the study of a defect (r2SCAN, against HSE06's band edges, with one trapped carrier's self-interaction removed) gives an Y_Zr center in orthorhombic SnZrO4 (Cmmm) a defect formation energy E_f (EF at midgap, most favorable chemical potentials) of 1.03 eV. the study of a defect (r2SCAN, against HSE06's band edges, with one trapped carrier's self-interaction removed) predicts that an As_Mo center in orthorhombic MoCu2O4 (Fddd) has a defect formation energy E_f (EF at midgap, most favorable chemical potentials) of 0.31 eV. the study of a defect (r2SCAN, against HSE06's band edges) gives Pd on Ti's site in Ti2ON2 (P1) a defect formation energy E_f (EF at midgap, most favorable chemical potentials) of 2.89 eV. the study of a defect (r2SCAN, against HSE06's band edges) predicts that a Co_Si center in orthorhombic SiB3 (Imma) has a defect formation energy E_f (EF at midgap, most favorable chemical potentials) of 2.79 eV. the study of a defect (r2SCAN+rVV10, against HSE06's band edges) predicts that an O_Se center in monoclinic Cd2HgSe3 (Cc) has a defect formation energy E_f (EF at midgap, most favorable chemical potentials) of 0.82 eV and a formation energy of the defect on its preferred site (Fermi level at midgap, most favourable chemical potentials) of 0.82 eV. the study of a defect (r2SCAN+rVV10, against HSE06's band edges, with one trapped carrier's self-interaction removed) gives K on Cd's site in CdZn2Se3 (Cc) a defect formation energy E_f (EF at midgap, most favorable chemical potentials) of 1.68 eV and a formation energy of the defect on its preferred site (Fermi level at midgap, most favourable chemical potentials) of 1.68 eV. the study of a defect (r2SCAN+rVV10, against HSE06's band edges) predicts that a Ga_Sn center in tetragonal ordered Mg0.5Zn0.5SnAs2 (I-4) has a defect formation energy E_f (EF at midgap, most favorable chemical potentials) of 0.50 eV. the study of a defect (r2SCAN+rVV10, against HSE06's band edges) gives a C_N center in monoclinic ZnSr2AsN (P2_1/m) a defect formation energy E_f (EF at midgap, most favorable chemical potentials) of 3.19 eV. the study of a defect (r2SCAN, against HSE06's band edges, with one trapped carrier's self-interaction removed) predicts that interstitial F in Lu2O2(O2) (C2/m) has a defect formation energy E_f (EF at midgap, most favorable chemical potentials) of -0.43 eV and an interstitial formation energy at mid-gap (elemental reference) of -3.22 eV. the study of a defect (r2SCAN, against HSE06's band edges) gives a Bi_Sn center in tetragonal SnIn2ZnP4 (I-42m) a defect formation energy E_f (EF at midgap, most favorable chemical potentials) of 1.46 eV. the study of a defect (r2SCAN, against HSE06's band edges) gives a Cr_Si center in tetragonal HgCuAgSiSe4 (I-4) a defect formation energy E_f (EF at midgap, most favorable chemical potentials) of 0.99 eV. the study of a defect (r2SCAN, against HSE06's band edges) predicts that a H_i center in orthorhombic Sn4AuK3 (Pmmn) has a defect formation energy E_f (EF at midgap, most favorable chemical potentials) of 1.25 eV. the study of a defect (r2SCAN, against HSE06's band edges) gives a Fe_i center in spinel Mg2GeO4 a defect formation energy E_f (EF at midgap, most favorable chemical potentials) of 3.68 eV and an interstitial formation energy at mid-gap (elemental reference) of 3.66 eV. the study of a defect (r2SCAN, against HSE06's band edges, with one trapped carrier's self-interaction removed) gives a Sb_Se center in cubic BeZn3Se4 (P-43m) a defect formation energy E_f (EF at midgap, most favorable chemical potentials) of 1.06 eV. the study of a defect (r2SCAN, against HSE06's band edges) gives Zn on Al's site in GaAlSb2 (R3m) a defect formation energy E_f (EF at midgap, most favorable chemical potentials) of -0.06 eV and a formation energy of the defect on its preferred site (Fermi level at midgap, most favourable chemical potentials) of -0.06 eV. the study of a defect (r2SCAN, against HSE06's band edges) predicts that a Cl_i center in orthorhombic BeGeN2 (Pna2_1) has a defect formation energy E_f (EF at midgap, most favorable chemical potentials) of 9.86 eV and an interstitial formation energy at mid-gap (elemental reference) of 8.14 eV.